DFT results

DD-PBE0 on HSE06 geometries gives Li on Zn's site next to a vacancy of Zn in wurtzite ZnO [P63mc] (charge -1, spin 1, about C1 symmetry, nucleus: Zn with 4 O at 1.93 to 2.01 Å, 3.97 Å from the atom with the most spin) a ⁶⁷Zn electric quadrupole coupling e²qQ/h of 16.3 MHz and a N↑ − N↓ in the atom's Voronoi cell of 0.008 electrons.
optB86b-vdW on r²SCAN geometries gives a substitutional In impurity at the N site in hexagonal tantalum(III) nitride (TaN) [P-6m2, No. 187] (rich limits set by the pure elements or spontaneous vacancies, ignoring other compounds) (remark: not checked against measurements; may not be converged with the cell's size) a dissolution energy of In from bulk In (Ta-rich) of 10.72 eV and a dissolution energy of In from bulk In (N-rich) of 13.38 eV.
r²SCAN+rVV10//rev-vdW-DF2 predicts that the reaction MoCp2Cl2* → MoCpCl2* + (Cp)* on Mo(110) precovered with 1.7 (Cp) per nm² (1.75 nm² cell) (remark: the same calculation in rev-vdW-DF2 missed its lab check on clean surfaces' barriers; the path may rise further; any barrier to entering the layer is left out; only an estimate, as no saddle converged) has a transition-state energy relative to the gas-phase reactant of -2.37 eV.
rev-vdW-DF2 with HSE06 band edges predicts that a substitutional Mn impurity at the Bi site in monoclinic BiSbTe3 [P2/m, No. 10] (an ordered alloy, with the pure elements as reservoirs) (remark: an unsure finite-size correction; not checked against measurements) has a formation energy for EF in the middle of the band gap of 0.27 eV and an equilibrium charge state for a mid-gap Fermi level of -1 e.
r²SCAN+rVV10 predicts that a loss peak (mostly the O-H stretch of weakly hydrogen-bonded OH bonded to Si) in the infrared difference spectrum (after less before, reacting groups only, field normal to the surface, 20 cm-1 line width) of the step O-H* + (O)2MoCl3* → (O)3MoCl2* + HCl (earlier: MoCl5 binds at O-H and loses Cl as HCl, then the grafted group loses Cl as HCl to another O-H) on OH-terminated amorphous SiO2 (4.1 OH nm⁻²) (1.5 nm² cell) (remark: such values missed their lab check in r2SCAN+rVV10; one small patch, and a learned potential made the glass; noisy force constants; the product may have lower forms) has a harmonic frequency ω of 3775 1/cm.
r2SCAN gives a substitutional N impurity at the O site paired with a substitutional Li impurity at the Mg site in rock-salt magnesium monoxide (charge +3, Cs symmetry) an average N–O bond length over 2 bonds to the defect N of 1.382 Å, an average Li–O bond length over 3 bonds to the defect Li of 1.847 Å and a total magnetic moment (spin contribution) of 1 μ_B.
HSE06 on r²SCAN geometries predicts that an In atom (bonded to 5 O; 2.44 Å from the defect) at an O vacancy (charge 0; the missing O was bonded to 4 In; nearest metals In at 1.9 Å, In at 1.9 Å, In at 2.3 Å, In at 2.4 Å and In at 3.8 Å) in amorphous In-Zn oxide (In:Zn = 5:1) (remark: such values missed their lab check, which had only other elements; a learned potential made the glass; it may ionize in a larger cell; the sign means little, as η is near 1) has a ¹¹⁵In C_Q of 344 MHz.
HSE06 on r²SCAN geometries predicts that a Ga atom (neighbours O at 1.78, 1.85, 1.91 and 1.96 Å; nearest metal In at 3.10 Å; 1.64 Å from the defect) at an O vacancy (charge +2; the missing O was bonded to 3 Ga; nearest metals Ga at 1.6 Å, Ga at 2.4 Å, Ga at 3.1 Å, In at 3.3 Å and Ga at 3.6 Å) in amorphous ternary oxide containing indium and gallium in a mole ratio of 1 to 5 (remark: such values missed their lab check; a learned potential made the glass; includes a lasting rearrangement of the glass) has a ⁷¹Ga QCC (C_Q) of 35.0 MHz and a ηQ of 0.72.
r²SCAN+rVV10//rev-vdW-DF2 predicts that H(ads) on Ru(10-15) with 1.8 C5H4Et(ads) per nm² already present (1.69 nm² cell) (remark: the same calculation in rev-vdW-DF2 missed its lab check on clean surfaces; the clean surface's cell may differ in width) has a shift in adsorption energy vs. the clean surface (positive if weaker) of -0.07 eV.
r²SCAN+rVV10 predicts that the band of the bend of OH bonded to two Al (the 2nd highest in wavenumber of 4 such; one mode per cell) at the reacting site after the step O-SiMe3* + AlMe3 → O-AlMe2* + SiMe4 (earlier: SiMe3(NMe2) binds at O-H and loses NMe2 as HNMe2) on OH-terminated α-Al2O3(0001) with 15.3 bridging OH nm⁻² (1.4 nm² cell) (remark: such values missed their lab check in r2SCAN+rVV10; the product may have lower forms) has a harmonic frequency ω of 886 1/cm.
r²SCAN+rVV10 gives 1T-TiS2 monolayer, free-standing, with one top-side S point vacancy and one Cs atom (remark: not checked against measurements) a penetration barrier from above, relative to the landing site of 6.50 eV and an energy barrier for penetration through the sheet from below, measured from the landing site of 6.38 eV.
r2SCAN gives a F interstitial defect paired with a S substitutional in diamond cubic elemental silicon [Fd-3m, No. 227] (net spin 0 μB at charge +1 and 1 μB at charge 0) (remark: it has rearranged away from the named sites; depends on the cell's size; this method missed its lab check) a (+/0) charge transition level above the VBM of 0.73 eV and a (+/0) charge transition level below the CBM of 0.04 eV.